Simulation summary

Compound, System, Theory, Remark, Result
reduced-density amorphous InGaZnO4 (ρ = 4.75 g cm⁻³), "O atom (bonded to 2 In and 1 Ga at 1.83 to 2.14 Å), defect-free, quenched sample 6", r2SCAN with semicore states, such values missed their lab check; a learned potential made the glass, ¹⁷O quadrupolar coupling constant C_Q 5.52 MHz
"methylated amorphous SiO2 (a model of SiOCH), with 2.8 Si-CH3 and 1.4 OH per nm²", "bis(2,4-dimethylpentadienyl)ruthenium adsorbed on a full inhibitor layer of acetic acid (bound by AcOH + OH* → C2H3O2* + H2O; 0.7 per nm²), 1.45 nm² cell", ωB97M-V//r2SCAN+rVV10, not checked against measurements; one patch of a glass that a learned potential made; the slab may have a lower form, "adsorption energy of the intact molecule, negative when bound -0.71 eV"